Calculations on gallium-doped InAs (F-43m) with a dopant concentration of 5.6×10²⁰ atoms/cm³ (3.12% of the indium replaced) (neutral dopant repeated periodically, cell clamped at the dopant-free r2SCAN+rVV10 lattice, SO coupling ignored) with LAK on r2SCAN geometries (remark: not checked against measurements) yield a shift of the valence band edge on doping (aligned at the host's cores) of -0.005 eV, a spectral weight kept by the valence band edge of 99 %, a share of the valence band edge on Ga of 0.5 %, a shift of the conduction band edge on doping (aligned at the host's cores) of -0.036 eV, a spectral weight kept by the conduction band edge of 99 % and a share of the conduction band edge on Ga of 2.2 %. Calculations on 2H-phase WS$_2$ (P63/mmc) with 4.17% Zr-for-W substitution (dopant concentration 7.7×10²⁰ cm⁻³) (layered bulk crystal, periodic neutral dopants, pristine r2SCAN+rVV10 cell, no SOC) with r2SCAN on r2SCAN+rVV10 geometries (remark: not checked against measurements; its carriers just fill a band of the ordered array, and might be free in a random alloy) yield a shift of the valence band edge on doping (aligned at the host's cores) of 0.134 eV, a spectral weight kept by the valence band edge of 89 %, a share of the valence band edge on Zr of 3.5 %, a shift of the conduction band edge on doping (aligned at the host's cores) of 0.045 eV, a spectral weight kept by the conduction band edge of 95 % and a share of the conduction band edge on Zr of 0.5 %. With TASK on r2SCAN geometries, we obtain for titanium-doped rutile GeO$_2$ (P42/mnm), 6.25% Ge-site substitution, 2.2×10²¹ cm⁻³ (neutral dopants arranged periodically, fixed undoped r2SCAN cell, without spin-orbit interaction) (remark: not checked against measurements) a shift of the valence band edge on doping (aligned at the host's cores) of -0.013 eV, a spectral weight kept by the valence band edge of 100 %, a share of the valence band edge on Ti of 0.1 %, a shift of the conduction band edge on doping (aligned at the host's cores) of 0.266 eV, a spectral weight kept by the conduction band edge of 91 % and a share of the conduction band edge on Ti of 1.0 %. Calculations on InAlP2 (P-4m2) with O on 3.12% of the P sites (6.8×10²⁰ cm⁻³) (ordered alloy, periodic array of neutral dopants, at the undoped r2SCAN lattice, no spin-orbit coupling) with LAK on r2SCAN geometries (remark: not checked against measurements) yield a shift of the valence band edge on doping (aligned at the host's cores) of -0.049 eV, a spectral weight kept by the valence band edge of 91 %, a share of the valence band edge on O of 0.7 %, a spin splitting of the valence band edge (minority minus majority) of 0.012 eV, a shift of the conduction band edge on doping (aligned at the host's cores) of 0.080 eV and a spectral weight kept by the conduction band edge of 86 %. Calculations on AlAs (F-43m) at 6.25% Se occupancy of the As site (1.4×10²¹ Se atoms per cm³) (neutral dopants arranged periodically, fixed undoped r2SCAN cell, without spin-orbit interaction) with r2SCAN (remark: not checked against measurements) yield a shift of the valence band edge on doping (aligned at the host's cores) of -0.111 eV, a spectral weight kept by the valence band edge of 96 %, a share of the valence band edge on Se of 2.4 %, a shift of the conduction band edge on doping (aligned at the host's cores) of -0.064 eV, a spectral weight kept by the conduction band edge of 99 % and a share of the conduction band edge on Se of 4.1 %. Calculations on hexagonal SiC (4H, P6₃mc) containing 7.6×10²⁰ Pb atoms/cm³ in place of 1.56% of the Si atoms (r2SCAN cell dimensions of the dopant-free crystal, periodic neutral dopants, h site 4-fold coordinated by C, local point group 3m, spin-orbit effects excluded) with HSE06 on r2SCAN geometries (remark: not checked against measurements; another form is close in energy, and other methods may prefer it) yield a shift of the valence band edge on doping (aligned at the host's cores) of 0.028 eV, a spectral weight kept by the valence band edge of 90 %, a share of the valence band edge on Pb of 2.8 %, a shift of the conduction band edge on doping (aligned at the host's cores) of 0.011 eV, a spectral weight kept by the conduction band edge of 91 % and a share of the conduction band edge on Pb of 1.0 %. Calculations on Zn$_2$SnO$_4$ (P$_{4122}$) with Ti at 1.5×10²¹ cm⁻³ on 12.5% of Sn sites (neutral dopants arranged periodically, fixed undoped r2SCAN cell, without spin-orbit interaction) with HSE06 on r2SCAN geometries (remark: not checked against measurements) yield a shift of the valence band edge on doping (aligned at the host's cores) of 0.005 eV, a spectral weight kept by the valence band edge of 98 %, a share of the valence band edge on Ti of 0.2 %, a shift of the conduction band edge on doping (aligned at the host's cores) of 0.164 eV, a spectral weight kept by the conduction band edge of 95 % and a share of the conduction band edge on Ti of 0.6 %. With r2SCAN, we obtain for heavily rhenium-doped β-Ga$_2$O$_3$ (C2/m) with dopants occupying 8.33% of the gallium sites (3.2×10²¹ atoms/cm³) (periodic neutral impurity centers, 6 O in the first coordination shell, pristine r2SCAN lattice vectors, non-SOC calculation) (remark: not checked against measurements; dopant states pin the Fermi level, so the carrier count is an estimate) a shift of the valence band edge on doping (aligned at the host's cores) of -0.110 eV, a spectral weight kept by the valence band edge of 95 %, a share of the valence band edge on Re of 0.3 %, a spin splitting of the valence band edge (minority minus majority) of 0.045 eV, a shift of the conduction band edge on doping (aligned at the host's cores) of 0.156 eV and a spectral weight kept by the conduction band edge of 88 %.